| Formula | Space group | Method | Remark | Energy of formation [eV per atom] |
|---|---|---|---|---|
| In3GaP4 | Cm | r2SCAN | doubtful: it includes the strain energy of another functional's geometry | -0.39 |
| B2 NiMn | Pm3̄m, cubic | PBE | - | -0.05 |
| TiWO5 | I4mm | r²SCAN+rVV10 | doubtful: it includes the strain energy of another functional's geometry | -2.57 |
| Ru₇Ni | P4/mmm, tetragonal | LDA | - | 0.51 |
| CeNi₄Al | Cmmm, orthorhombic | optB86b-vdW | doubtful: it includes the strain energy of another functional's geometry | -0.49 |
| IrPt3Ge4 | Pm | MS2 | doubtful: it includes the strain energy of another functional's geometry | -0.50 |
| AuNiSnBi | P3m1, trigonal | MACE-MPA-0 (machine-learned potential) | - | -0.14 |
| Mg3S2Te | P3m1 | LDA | - | -1.23 |